First-principles data

* iridium pentafluoride (IrF₅) (C2/c): DFT (r2SCAN) ρ 5.88 g/cc, decomposition energy (negative if stable) 38 meV atom⁻¹, cohesive energy 3.49 eV/atom
* CaCl2-type CaBr2 (Pnnm): r2SCAN+rVV10 ρ 3.45 g/cc, decomposition energy (negative if stable) 6 meV atom⁻¹, cohesive energy 4.02 eV/atom [measured: density = 3.353 g/cm³ (given as specific gravity), cohesive energy = 257.3 kcal/mol]
* KLaF4 (P-6): DFT (r2SCAN) formation energy per atom -4.0 eV/atom
* Tm₂SeS₂ (P1): hybrid DFT (HSE06) (remark: 4f levels left out) calculated bandgap energy 2.8 eV
* KLi₂WO₃F₃ (Immm): r2SCAN+rVV10 average volume per atom 12 Å^3/atom
* FeTi₂S₅ (Cmcm): DFT (PBEsol) net magnetization 0.0 μB/atom
* GeSb₂O₆ (P312): r2SCAN+rVV10 net magnetization 0.0 μB/atom
* Fe₂AsSe₃ (Pm): DFT (r2SCAN) formation energy per atom -0.3 eV/atom
* Fe₂NiN (C222₁): DFT (r2SCAN) B_0 180 GPa
* ScTiSi (P6̄2m): DFT (PBE) net magnetization 0.0 μB/atom
* Ba2Mn2CuAlP4 (Pccm), transition: Néel: r2SCAN fit to orders, mean field mean-field Néel temperature T_N from energy mapping 1660 K
* Ba2NH (R-3m): r2SCANh net magnetization 0.0 μB/atom